Simulation summary

DFT-r2SCAN run on Cs5CuO2Te [P4/mmm], at 1.5 GPa finished: frequency of the lowest Γ-point optical mode (negative values denote imaginary frequencies) = 34.07 cm^-1
rVV10 run on NbTaCa4N6 [C2] finished: formation energy per atom = -1.3 eV per atom
PET-OMAD-S (machine-learned potential) run on Y2Se3 [C2/m] finished: formation energy per atom = -1.9 eV per atom
DFT (LDA) run on SnNiNb [F-43m], P = 1.5 GPa finished: frequency of the lowest Γ-point optical mode (negative values denote imaginary frequencies) = 202.9 cm^-1
N12 run on FrRbK2OI2 [I4mm] finished: static dielectric constant = 8
DFT (LDA) run on AgCuSb [F-43m] finished: volume per atom = 19 Å³/atom
PET-OMAD-S (machine-learned potential) run on Al2Ga2As3P [Cmm2] finished: volume per atom = 22 Å³/atom
DFT-PBEsol run on Ba3SrAg4Se6 [Cm], -0.5% biaxial strain in the (100) plane finished: volume per atom = 26 Å³/atom